Simulation summary

crystal & symmetry & case & measured & theory & remark & net moment [μB/atom] \\
\hline
Cs$_4$RhO$_4$(010) slab & C2/m & d$_{slab}$ = 13.2 Å & - & mBEEF & - & 0.33 \\
TiCo$_6$Sn$_6$(10-11) slab & P6/mmm & d$_{slab}$ = 4.0 Å & - & PBEsol & - & 0.65 \\
NpSe$_3$ & P2$_1$/m & two-dimensional crystal, N = 2 layers & - & r2SCAN+D3(BJ) & - & 0.75 \\
MnFe4 & Fmmm & (001) surface, 9.9 Å film & - & HSEsol & - & 2.91 \\
RuCoNi$_2$(11-20) slab & P-6m2 & d$_{slab}$ = 6.4 Å & - & BEEF-vdW & - & 0.81 \\
PtPdNi$_2$ & R3m & - & - & r2SCAN & - & 0.58 \\
manganese(II) oxide & P4$_2$/mmc & - & - & rMS-RPBEl & - & 1.82 \\
Mg$_2$TiAu$_3$(110) slab & P4/mmm & d$_{slab}$ = 4.5 Å & - & PBEsol & - & 0.16 \\
Fe$_7$Co(110) slab & Fmmm & d$_{slab}$ = 4.0 Å & - & PBEsol & - & 2.47 \\
Co$_3$Pt$_4$Cu(110) slab & P4/mmm & d$_{slab}$ = 9.5 Å & - & optB88-vdW & - & 0.90 \\
SrCuNiF$_6$(100) slab & C2 & d$_{slab}$ = 8.1 Å & - & HSE06 & - & 0.33 \\
copper pyrovanadate(010) slab & Fdd2 & d$_{slab}$ = 15.2 Å & - & HSE06 & not the ground state & 0.18 \\
Ru$_2$Co$_3$Ni$_5$Ag$_6$ & P1 & - & - & PBEsol & - & 0.53 \\
CoNi5 & P2/m & (001) surface, 12.0 Å film & - & PBEsol & - & 0.83 \\
tetragonal Heusler FeRh$_2$Sn & - & - & saturation moment per atom 0.925 μB (tetragonally distorted Heusler, 4.2 K) & SOGGA & - & 0.96 \\
Hf$_2$VTe$_6$ & C2/m & two-dimensional crystal, N = 2 layers & - & HSE06+D3(BJ) & - & 0.20 \\